| crystal | system | theory | remark | core-level Co 2p3/2 binding energy (from the Fermi level, calibrated to one measured line) [eV] |
|---|---|---|---|---|
| bare Co(0001) slab | surface Co atom (bonded to 9 Co, and to Cl and Mo of the adsorbate; 0.1 Å above the adsorbate-free surface's top heavy atom) beside the adsorbed product of the step MoCl4* → MoCl3* + Cl* (earlier: MoCl5 dissociates at its bond to Cl), 1.19 nm⁻² coverage | PBEsol ΔSCF on r2SCAN+rVV10 geometries | its lab check passed, but had no case like this; its calibration, in a metal, may not carry over; the product may have lower forms; about the mean of a spin-split line | 778.16 |